When tetragonal Ba2BiNbO6 (space group I4/m) is calculated with TPSS (remark: doubtful: it includes the strain energy of another functional's geometry), the formation energy from the elements is -2.54 eV/atom.
We ran PBEsol on orthorhombic Ge2IrPt(100) (space group Pmn2_1) (9.1-Å-thick slab) and found that its DOS within ~0.2 eV of EF is 0.512 states/eV per atom.
When a 2D sheet of monoclinic IInTe (space group P2_1/c) (1-layer) is calculated with HSE06@PBE, the calculated smallest direct gap is 2.796 eV.
When GdFeO3-type BaS3Zr(100) (14.2-Å-thick slab) is calculated with PBEsol, the surface energy per unit area is 0.58 J/m2.
When the (010) surface of ScCu2AlO4 (space group C2/m) (6.1 Å film) is calculated with PBEsol, the mean nearest-neighbour distance is 1.837 angstrom, the distance between the top and bottom atomic planes of the slab is 4.654 angstrom and the minimum interatomic distance is 1.750 angstrom.
When tetragonal C3Nb2Ta(001) (space group I4/mmm) (20.0-Å-thick slab) is calculated with PBEsol, the surface energy per unit area is 1.73 J/m2.
We ran MACE-MPA-0+D3(BJ) (machine-learned potential) on orthorhombic ordered InSe0.5S0.5 (space group Pmn2_1) (remark: without LO-TO splitting) and found that its highest Γ-point phonon frequency is 288 cm-1.
When B_Si (site 3 of 4) in monoclinic C5GeSi4Sn2 (space group Cm) (with 25% boron) is calculated with r2SCAN, the unit cell dimension a is 17.42 angstrom, the b-axis lattice constant is 3.171 angstrom, the c-axis length is 5.841 angstrom, the average nearest-neighbor distance at the 3-coordinate dopant site is 1.791 angstrom and the volume change per atom is -6.427 %.
We ran PBE on a neutral Ga vacancy in SC16 GaAs (space group Pa-3) (32-atom cell) and found that its average outward displacement of the defect's nearest neighbors is -0.010 angstrom and its greatest distance moved by any host atom is 0.446 angstrom.
When Si_Ge[0] (next to 1 Ge and 3 Si) in monoclinic ordered Si0.5Ge0.5 (space group P2_1/m) (Ge-rich limit, 64-atom supercell under +2% (001) biaxial strain ({110} of the parent cubic lattice)) is calculated with r2SCAN (remark: doubtful: it includes the strain energy of another functional's geometry), the ΔEf is 0.00 eV.
We ran HSE06@PBE on a 2D sheet of monoclinic Bi2S3Sb2Te3 (space group Cm) (2-layer) and found that its calculated band gap Eg is 0.75 eV.
We ran PBEsol on orthorhombic Ge4ScTa(110) (space group F222) (4.4-Å-thick slab) and found that its surface energy per unit area is 1.29 J/m2.
We ran PBEsol on Y_Sr in tetragonal HfO6Sr2Zr (space group I4/m) (1 of 6 replaced) and found that its unit cell dimension a is 5.695 angstrom, its c-axis length is 8.290 angstrom, its average nearest-neighbor distance at the 8-coordinate dopant site is 2.599 angstrom and its volume change per atom is -1.073 %.
When monoclinic AlMo3W2 (space group Pm) is calculated with EAM (force field), the isotropic aggregate VS is 2.889 km s⁻¹ and the θD^el is 379.8 K.
We ran PBEsol on the (0001) surface of hcp Ni (space group P63/mmc) (12.1 Å film) and found that its work function φ is 5.25 eV. As measured, Ni (Fm-3m) has a work function of 5.1 eV (measured in UHV).
We ran LDA on O substituting for C (next to 3 Nb and 2 Ta) in TaNbC2 (space group P-6m2) (1 in 16) (remark: doubtful) and found that its ΔE_sub is -2.88 eV.